Simulation summary

Calculations on a Te–Te defect pair (TeSi–TeSi) in elemental silicon (net spin moment: 1 μB for charge +1, 0 μB for charge 0) with HSE06 hybrid DFT (remark: depends on the cell's size; such values missed their lab check) yield a relaxation energy (charge +1, from the geometry of charge 0) of 0.02 eV, a Huang Rhys factor (charge +1, from the geometry of charge 0) of 1.1, an effective phonon energy (charge +1, along the +1/0 configuration coordinate) of 13 meV, a relaxation energy (charge 0, from the geometry of charge +1) of 0.01 eV, a Huang Rhys factor (charge 0, from the geometry of charge +1) of 1.1 and an effective phonon energy (charge 0, along the +1/0 configuration coordinate) of 13 meV.

Calculations on a Ga–vacancy defect pair (GaZn–VO) in zinc monoxide (net magnetization 0 μB (q = +3), 1 μB (q = +2), metastable geometry for q = +3) with r2SCAN meta-GGA (remark: one charge is never the lowest (negative U); the pair isn't bound at some charges; from an extrapolated curve; such values missed their lab check) yield a relaxation energy (charge +2, from the geometry of charge +3) of 1.12 eV and a Huang Rhys factor (charge +2, from the geometry of charge +3) of 55.

With DD-r2SCAN, we obtain for a F–Sc defect pair (FN–ScGa) in gallium mononitride (net spin moment: 0 μB for charge +2, 1 μB for charge +1) (remark: one charge is never the lowest (negative U); from an extrapolated curve; such values missed their lab check) a relaxation energy (charge +1, from the geometry of charge +2) of 1.45 eV.

With HSE06 hybrid DFT, we obtain for a Si–H defect pair (Si_N–Hᵢ) in beta-trisilicon tetranitride (at the N site with 3 Si neighbors (average distance 1.74 Å), spin moment 1 μB in the -1 charge state and 0 μB in the -2 charge state, with the -1 charge state in a metastable structure) (remark: one charge is never the lowest (negative U); the pair isn't bound at some charges; such values missed their lab check) a relaxation energy (charge -1, from the geometry of charge -2) of 1.07 eV, a Huang Rhys factor (charge -1, from the geometry of charge -2) of 25, an effective phonon energy (charge -1, along the -1/-2 configuration coordinate) of 37 meV, a relaxation energy (charge -2, from the geometry of charge -1) of 1.40 eV, a Huang Rhys factor (charge -2, from the geometry of charge -1) of 28 and an effective phonon energy (charge -2, along the -1/-2 configuration coordinate) of 45 meV.